Calculated properties

crystal  space group  system  functional  remark  result
monoclinic ZrO2  P21/c  C on O's site next to Mg on Zr's site, charge -1, spin 1/2, on the O site with 3 Zr at a mean 2.09 Å, about C1 symmetry, nucleus: O with 4 Zr at 2.15 to 2.29 Å, 4.77 Å from the atom with the most spin  DD-PBE0 on HSE06 geometries  this charge is never the stable one  isotropic hyperfine parameter a for ¹⁷O -4.25 MHz; anisotropic ¹⁷O hyperfine coupling constant b (A∥ = a + 2b) -1.13 MHz; nuclear quadrupole coupling constant of ¹⁷O -0.55 MHz; Voronoi atomic spin population ρ 0.007 electrons
reaction Hf(CH3O)(MeCp)2(CH3)* → Hf(CH3O)(MeCp)2(CH2)* + H* on Hf/N-terminated HfN(100)  -  -  harmonic transition-state theory on r²SCAN+rVV10//rev-vdW-DF2  the same calculation in rev-vdW-DF2 missed its lab check on barriers  log10 of the forward rate constant in s⁻¹ at 200 °C 2.5; log10 of the forward rate constant in s⁻¹ at 300 °C 4.3; log10 of the forward rate constant in s⁻¹ at 400 °C 5.6; log10(k_rev/s⁻¹) at 300 °C, per site at unit coverages 3.9; log₁₀ of the surface reaction probability per collision from the gas phase at 300 °C 0.0
the fourth transition state in the aqueous cleavage of the Si-N bond of SiF3-N(SiH3)2 (a cluster model of silicon nitride) by F⁻  -  4 further explicit waters, etchant at 1 mol/L, associative path; at this point: Si-N breaks  ωB97M-V/SMD//B3LYP-D4  -  Si–N(leaving group) Wiberg bond index 0.11; q_IAO(central Si) 2.01 e; leaving N atom charge (IAO) -1.15 e
amorphous 1:1:4 indium-gallium-zinc oxide  -  Zn atom (with a share of the trapped electrons; neighbours O at 2.01, 2.05 and 2.08 Å; nearest metal Zn at 2.44 Å; 4.5 Å from the defect) at interstitial H (charge -1; as a hydroxyl; nearest metals Zn at 2.3 Å, Zn at 2.5 Å, Zn at 2.5 Å, Zn at 2.6 Å and Zn at 2.9 Å)  LAK ΔSCF on r²SCAN geometries  not checked against measurements; a learned potential made the glass; metals trap two of the electrons, and in HSE06 such forms are almost never as stable as charge +1; includes a lasting rearrangement of the glass; without the cell's charged background, about 0.2 eV higher per unit of positive charge  Zn 2p binding energy relative to the average for zinc in the defect-free film 0.09 eV
β-Si3N4(0001) surface with 6.0 NH2/nm² and 6.0 NH/nm²  -  reaction N-H* + GeMe4 → N-GeMe3* + CH4 (first ligand exchange), cell area 1.50 nm²  r²SCAN+rVV10  not checked against measurements  E(pre-reaction complex) − E(surface) − E(gas-phase reactant) -0.45 eV; ΔE_rxn (separated reactants → separated products) -0.59 eV; energy change on going from infinitely separated reactants to surface-bound products, before any desorb -0.74 eV; ΔE_des (gaseous product) 0.15 eV
rutile tin dioxide  No. 136  Mo at the Sn position, charge +1, spin 1/2, about D2h symmetry, nucleus: O with 3 Sn at 2.05 to 2.08 Å, 3.8 Å from the atom with the most spin, mean of 4 alike  DD-PBE0 on HSE06 geometries  -  isotropic hyperfine parameter a for ¹⁷O -6.32 MHz; anisotropic ¹⁷O hyperfine coupling constant b (A∥ = a + 2b) -1.11 MHz; nuclear quadrupole coupling constant of ¹⁷O 6.69 MHz; Voronoi atomic spin population ρ 0.006 electrons
SiO2 on Si3N4  -  Si atom (bonded to 3 N at 1.76 to 2.03 Å; 3.7 Å from the defect's centre; 5.4 Å into the amorphous Si3N4 from the other interface) at an N vacancy (charge -3; 5.8 Å into the amorphous Si3N4 from the interface) in a stack  r²SCAN ΔSCF on HSE06 geometries  atoms' shifts narrowly missed their lab check; one small model of the interface; atoms move off their sites; a lower structure may be missing; the frozen core made Si's shifts 12% too large in test molecules  Si 2p binding energy shift with respect to the same atom without the defect -3.46 eV
monoclinic hafnium oxide  No. 14  Si–Ti complex (Si_Hf–Ti_Hf), charge 0, atom: Si with 4 O at 1.65 to 1.72 Å, part of the defect  r2SCAN  -  ground-state Bader charge of Si 3.16 e
P63mc 4H-SiC with 1.56% substitution of C by Mg (7.6×10²⁰ cm⁻³)  -  periodic array of neutral dopants, site beside 4 Si (hexagonal), at the undoped r2SCAN lattice, site symmetry m  r2SCAN  not checked against measurements; another form is close in energy, and other methods may prefer it  mean normal strain (εxx + εyy + εzz)/3 on freeing the cell 0.386 %; Δc/c upon cell relaxation 0.422 %; lattice strain perpendicular to the c axis upon cell relaxation 0.368 %; doping-induced linear strain coefficient β (ε = βN) 5.11 Å3; calculated shift in band-gap energy when only the dopants' lattice strain is included -0.002 eV
wurtzite ZnO with Na on 8.33% of the cation sites and In on 8.33% of the cation sites  -  stress-free, one quasi-random Zn40Na4In4O48 cell, uniform polarization reversal through the layered hexagonal structure  HSE06 on r²SCAN+rVV10 geometries  -  calculated E_gap (at the transition state) 2.2 eV
GaN (gallium nitride)  -  Cd at the Ga position, charge 0, spin 1/2, about Cs symmetry, nucleus: Ga with 4 N at 1.94 to 1.95 Å, 1.95 Å from the atom with the most spin  DD-PBE0 on HSE06 geometries  the isotropic part lacks core polarization  Fermi contact term for ⁶⁹Ga -78.6 MHz; ⁶⁹Ga anisotropic hyperfine parameter b (A∥ = a + 2b) 1.67 MHz
Sb_1 on Ni(100)  -  -  RPBE  not checked against measurements  adatom adsorption energy, E_ads = E(slab+atom) − E(slab) − E(atom) -3.975 eV
the reaction Al(CH3)3* → Al(CH3)2* + CH3* on Al-terminated RuAl(100) precovered with 1.9 dmbd per nm²  -  1.61 nm² cell, dmbd: 2,3-dimethylbutadiene  harmonic transition-state theory on r²SCAN+rVV10//rev-vdW-DF2  the same calculation in rev-vdW-DF2 missed its lab check on clean surfaces' barriers; the program warned about an electronic state  log10(k_rev/s⁻¹) at 300 °C, per site at unit coverages 0.6
Cl replacing Cu at the metastable variant of the coincidence interface between θ-CuAl2(001) with Al termination and WC-type TaN(0001) with Ta termination  -  ground-state solute site, one solute per 1.08 nm² of interface, lattice-matched at 3:15 surface cells with a 15° twist, TaN strained by 0.1% and -3.7%  r2SCAN  an idealized interface, with no sites tried inside the TaN; the clean interface may be only metastable  r_min(Cl–Al) measured from the solute 2.26 Å; Voronoi cell volume of the Cl solute 17.7 Å3
amorphous 1:3:6 indium-gallium-zinc oxide  -  O atom (bonded to 3 In and 1 Zn; 3.84 Å from the defect) at an O vacancy holding one H (charge +1; as H on metal; the missing O was bonded to 1 Ga and 3 Zn; nearest metals Zn at 1.7 Å, Zn at 2.1 Å, Ga at 2.7 Å, Zn at 2.7 Å and Ga at 3.5 Å)  HSE06 on r²SCAN geometries  such values missed their lab check; a learned potential made the glass  electric quadrupole coupling constant C_Q of the O-17 nucleus 4.82 MHz
amorphous HfO2 on amorphous In2O3  -  Hf atom (bonded to 6 O at 2.01 to 2.60 Å; 2.4 Å from the defect's centre; 0.6 Å into the amorphous HfO2 from the interface) at an O vacancy (charge +2; at the interface) in a stack  HSE06  one small model of the interface; includes a wider rearrangement of the stack  net charge on Hf from ground-state IAO population analysis 1.62 e
gaseous AlCl(OH)2  -  name: chlorodihydroxoaluminium  binary-encounter-Bethe (BEB) theory on G0W0 levels//ωB97X-D3(BJ)  not checked against measurements  electron impact energy at maximum σ_ion 80 eV
clean adatom/rest-atom reconstructed Si(111)-(2×2) after uptake of 5.9 HF/nm²  -  1.53 nm² supercell  r²SCAN+rVV10  a rebuilt layer, which a real surface needn't reach; from a provisional projection  ⟨ICOHP⟩ of F–Si bonds, added F bound to 1 Si -8.69 eV; mean BO(F–Si) by ICOBI, added F bonded to 1 Si 0.69
HfZrO4  Pc  Si on Hf's site, net spin 0 μB at charge 0 and 1 μB at charge -1, in a metastable form at charge -1  HISS  it has rearranged away from the named sites; the host also self-traps holes; such values missed their lab check  photon energy of vertical emission on hole capture at charge -1, if radiative 4.87 eV
α-phase Al2O3(0001), bare before modification, O replaced by 2 F, 7.3 per nm²  -  recoil ejection of AlF from the surface, collective outward surface-normal kick of AlF, 1 Al-O and 2 Al-F substrate bonds, Al 0.88 Å below the highest atom, 1.37 nm² cell, 0 K  r2SCAN  -  pre-kick Al-O surface-attachment bond length 1.72 Å; average Al-F bond length to the surface before the kick 1.77 Å; r(Al–F) within the group, before the kick 1.64 Å; total Bader charge of the group before recoil 1.68 e; Bader charge on the kicked Al atom before the kick 2.51 e; mean Bader charge on the bonded F neighbors before the kick -0.86 e
gas-phase dissociation P(iPr)3⁺ → P(iPr)2 + iPr⁺  -  -  ωB97M-V//ωB97X-D3(BJ)  not checked against measurements  0 K dissociation energy 2.76 eV
orthorhombic Mo2C (dimolybdenum carbide)  No. 60  Fe at the Mo position  r2SCAN  -  q_Bader(Fe) 0.66 e; local magnetic moment on Fe 2.78 μ_B; relaxation volume -2.6 Å3; shortest iron-carbon distance 2.04 Å
amorphous 3:1:1 indium-gallium-zinc oxide  -  In atom (bonded to 5 O at 2.08 to 2.28 Å), melt-quench model no. 8, without defects  LAK on r²SCAN geometries  such values missed their lab check, which had only other elements; a learned potential made the glass  QCC C_Q for In-115 192 MHz
hexacoordinate site on the (01-12) face of GaF3  -  reaction Ga(C2H5)2* + F* → Ga vacancy + GaF(C2H5)2(g) at a top Ga atom (originally bonded to 6 F), 2.01 nm² supercell  HSE06-D3(BJ)//r²SCAN+rVV10  not checked against measurements; a state may be metastable  energy change on desorption of the etch product 2.65 eV
orthorhombic NiSi (nickel monosilicide)  No. 62  freestanding 1.28 nm (100) film, 20-atomic-layer slab, Si-terminated on both sides, unrelaxed spacing of 0.87 Å to the subsurface Ni layer, ordered F adlayer of 5.4 atoms/nm² on the top surface  r2SCAN  this method missed its lab check on elements' work functions  (Φ_top + Φ_bottom)/2 5.44 eV
α-cristobalite SiO2(101) with a single-silanol density of 4.9 nm⁻²  -  band of the O-H stretch of OH bonded to Si (one mode per cell) at the reacting site after the step O-H* + SiMe3(NMe2) → O-SiMe3* + HNMe2, 1.6 nm² surface cell  r²SCAN+rVV10  such values missed their lab check in r2SCAN+rVV10; the product may have lower forms  harmonic frequency 3817 cm⁻¹; anharmonic wavenumber estimated from a Morse potential 3631 cm⁻¹; harmonic wavenumber after deuteration (H → D) 2779 cm⁻¹
4H-SiC  P63mc  C on Si's site next to Ti on Si's site, in its lowest form at each charge  DD-r²SCAN  not checked against measurements  minimum principal component of the elastic dipole tensor for q = 0 (positive = expansive) -11.1 eV; median of the three elastic dipole tensor eigenvalues for the defect with charge 0 (positive when the crystal tends to expand) -7.4 eV; largest principal value of the elastic dipole tensor in charge state 0 (positive for lattice expansion) -2.4 eV
a-In-Zn-O (cation ratio In:Zn = 1:5)  -  Zn atom (bonded to 4 O; 3.65 Å from the defect) at an O vacancy holding two H (charge +2; as one H on metal and a hydroxyl; the missing O was bonded to 4 Zn; nearest metals Zn at 1.7 Å, Zn at 2.0 Å, Zn at 2.2 Å, Zn at 2.6 Å and In at 3.1 Å)  LAK on r²SCAN geometries  such values missed their lab check; a learned potential made the glass; includes a lasting rearrangement of the glass  QCC C_Q for Zn-67 14.4 MHz
Ge (germanium)  -  In–S complex (In_Ge–S_Ge), ground-state configuration in each charge state  HSE06  -  ε(0/-1) − E_VBM at ΔV/V = -1.5% (hydrostatic) 0.731 eV; ε(0/-1) − E_VBM at -2% (001) biaxial strain, lowest-energy orientation 0.539 eV
free-standing (111) slab of polar orthorhombic (Pca21) ZrO2 with 6 cation layers  -  polar axis c, with 1 × (OH⁻ added on the positive face and H⁺ added on the negative face), doped with 1 La for Zr and 1 interstitial H per 46 Å² cell, dopants in the middle layers  r²SCAN+rVV10  not checked against measurements; sensitive to the arrangement of H; the k-mesh can miss a band edge  ionization energy (IE) of the surface toward which the polarization points 6.52 eV; ionisation energy I of the surface with negative bound charge 6.24 eV; depth of the conduction band minimum below the vacuum level of the positive polar face 2.40 eV; Eea (negatively polarised face) 2.12 eV; calculated E_gap (counting any surface states) 4.1 eV
the gas-phase dissociative electron attachment e⁻ + SbMe2(NEt2) → SbMe(NEt2)⁻ + CH3  -  -  ωB97M-V//ωB97X-D3(BJ)  not checked against measurements  thermodynamic threshold energy at 0 K 1.48 eV
a-Ga-Zn-O (cation ratio Ga:Zn = 1:1)  -  O atom (bonded to 2 Ga and 1 Zn; 1.90 Å from the defect) at interstitial H (charge +1; as a hydroxyl; nearest metals Zn at 2.4 Å, Zn at 2.4 Å, Zn at 2.6 Å, Ga at 2.7 Å and Zn at 2.7 Å)  r2SCAN  not checked against measurements; a learned potential made the glass; includes a lasting rearrangement of the glass; without the cell's charged background, about 0.2 eV higher per unit of positive charge; with the core hole its sign may differ  initial-state chemical shift of the O 1s binding energy from its mean in the defect-free film 0.64 eV; O 1s binding energy shift without final-state effects, relative to the same atom in the absence of the defect 0.35 eV